[r²SCAN] cubic MgRhZnZr (No. 216), neutral antisite Zr on the Zn sublattice (Zr_Zn), supercell size: 32 atoms: near-Fermi-level density of states (DOS, window half-width ≈ 0.4 eV) = 0.603 states/eV per atom
[HSE06] cubic GeHf (No. 225), (0 0 1) slab, slab thickness = 5.4 Å (remark: doubtful): workfunction = 4.51 eV
[r²SCAN] Mg2Pd3Cu3 (Pmmm): lattice parameter a = 3.904 Å, b-axis lattice constant = 4.010 Å, length of lattice vector c = 7.119 Å
[HSE06] monoclinic Ga8NiPt5Sr2 (No. 8), intermediate pair configuration (remark: doubtful: it includes the strain energy of another functional's geometry): pair interaction energy (negative = attractive) = -0.235 eV